First-principles data

compound  space group  system  functional  remark  total spin moment per cell [μ_B]  maximum local spin moment [μ_B]
Tl₂HgSiTe₄  I4̄2m  neutral hydrogen interstitial defect, 32-atom cell  r²SCAN  -  1  0.169
K₂NaInAs₂  C2/c  substitutional germanium impurity at the arsenic site, 1 in 8  AM05  -  1  0.241
Ba₂SrNBi  P4/mmm  neutral strontium vacancy defect, 30-atom cell  GGA-PBEsol  doubtful  0.500  0.193
Ba₂CN₂BrI  Cm  neutral barium vacancy defect (site 2 of 2), 28-atom cell  optB88-vdW  doubtful: the moment doesn't fit the electron count, so bands are partly filled on this k-mesh  1.253  0.157
HfZrTiS6  -  Cl substituting for S (next to 2 Hf and 1 Zr) in a sheet, 8.33% Cl  r²SCAN+rVV10  doubtful  0.336  0.138
FeAsO₄  P1̄  substitutional cobalt impurity at the iron site, 1 in 10  GGA-PBEsol  -  1  3.731
Sc₃GaAl₄N₈  Cm  substitutional titanium impurity at the scandium site (site 1 of 3), 1 in 6  r²SCAN+D3(BJ)-ATM  -  1  0.636
Ga₃VO₇  R3m  substitutional cadmium impurity at the gallium site, 1 in 9  GGA-PBEsol  -  1  0.151
FeSi-type RuSi  P2₁3  substitutional cobalt impurity at the ruthenium site, 1 in 16  N12  -  0.998  0.562
tetragonal perovskite CsSrCl₃  -  substitutional selenium impurity at the chlorine site (2-fold site), 1 in 18  r²SCAN  -  1  0.746
BaZrO3  I4/mcm  Ge substituting for O (4-fold site), 1 in 24  mTASK  -  2.001  0.756
zinc-blende AlAs  -  substitutional lithium impurity at the aluminum site, 1 in 16  DFT-LDA  doubtful: the moment doesn't fit the electron count, so bands are partly filled on this k-mesh  0.886  0.062